Calculated properties

formula & symmetry & system & functional & computed energy gap [eV] \\
\hline
Ga4AlAsSb4 & Cm & (010) surface, 4.3 Å film & HSE06 & 1.73 \\